DFT results

| formula | symmetry | system | theory | remark | result |
|---|---|---|---|---|---|
| hafnium dioxide | Pca2₁ | Mg_Hf–Hᵢ | PBE0 | the host may rearrange around Mg_Hf–H_i(+1); the host may rearrange around Mg_Hf(0) | binding energy (positive if they attract) (Mg_Hf(0) + H_i(+1) → Mg_Hf–H_i(+1)) 0.68 eV |
| m-zirconium oxide | - | Sr_Zr–Hᵢ | DFT-HSE06 | - | binding energy (positive if they attract) (Sr_Zr(-2) + H_i(+1) → Sr_Zr–H_i(-1)) 0.68 eV; binding energy (positive if they attract) (Sr_Zr(-2) + H_i(-1) → Sr_Zr–H_i(-3)) -0.07 eV |